Computed values

formula, case, method, remark, result
NO adlayer on the Al-terminated Ni2Al3 (10-11) facet, 1.21 nm² cell, r2SCAN+rVV10//rev-vdW-DF2, "not checked against measurements; the surface itself rearranges; at best metastable in rev-vdW-DF2; may be too high, as it was run without spin", "mean energy of adsorption per adsorbed species at 5.8 nm⁻² (more negative = stronger binding, zero = unbound) -4.04 eV"
Rh(100) slab with a NO adsorbate layer, 1.16 nm² cell, rev-vdW-DF2, -, "mean energy of adsorption per adsorbed species at 12.0 nm⁻² (more negative = stronger binding, zero = unbound) -2.50 eV; mean energy of adsorption per adsorbed species at 13.8 nm⁻² (more negative = stronger binding, zero = unbound) -2.38 eV"